SrSnTi<sub>2</sub>O<sub>6</sub> (R3) / HSE / volume per atom 14.5 Å3/atom
K2AlInSb2 (Cm) / TPSSh / theoretical E<sub>gap</sub> 0.81 eV
Ga4AlBAs6 (P3m1), +1% biaxial strain in the (11-20) plane / HSE / a-axis length 3.939 Å / cell length c 19.47 Å / calculated density 4.903 g/cm3 / average nearest-neighbor distance 2.361 Å / shortest Ga–X distance (X in the first shell) 2.426 Å / distance from gallium to the furthest atom in its first coordination sphere 2.477 Å
CsNa2AsO4 (I-42m) / MACE-MPA-0+D3(BJ) (machine-learned potential) / polycrystalline shear modulus in the Voigt-Reuss-Hill approximation 22.01 GPa / Young's modulus (Voigt–Reuss–Hill average) 56.87 GPa / C<sub>11</sub> 87.64 GPa / C<sub>12</sub> 35.41 GPa / C<sub>13</sub> 30.01 GPa / C<sub>33</sub> 55.78 GPa
defect chalcopyrite manganese selenogallate, +1% [001] uniaxial strain / GGA-PBEsol / net spin moment 0.71 μ_B/atom
CaAuGa<sub>3</sub> (I4mm) / PET-OMat-S (machine-learned potential) (remark: without LO-TO splitting) / highest optical phonon frequency at Γ 207 1/cm
C8H10N2O6 (P1), +2.4% uniaxial strain along [100], other dimensions held / SOGGA / electron effective mass 5.49 mₑ
NbVO<sub>5</sub> (Cc), +1% [010] uniaxial strain / LAK (remark: doubtful) / electron effective mass 1.99 mₑ